DFT results

Crystal, Space group, Case, Theory, Remark, "Ea of Pd net-transport diffusivity (not tracer) at 300 °C, ∥ c [eV]", log₁₀(Dc / cm² s⁻¹) for net Pd transport at 100 °C (non-tracer), log₁₀(Dc / cm² s⁻¹) for net Pd transport at 300 °C (non-tracer), log₁₀(Dc / cm² s⁻¹) for net Pd transport at 400 °C (non-tracer), "Arrhenius pre-exponential term for net Pd transport diffusivity along [001], not tracer diffusivity [cm²/s]", "Activation volume of the non-tracer, net-transport diffusivity of Pd in the [001] direction [atomic volumes]"
Pd-Al compound Pd2Al3, "P-3m1, No. 164", 0.2 at.% excess Pd, r2SCAN + transition-state theory with r2SCAN vibrations, this method missed its lab check on diffusion in compounds; a lower path may exist, 4.11, -52.3, -33.0, -27.6, 2000, 0.53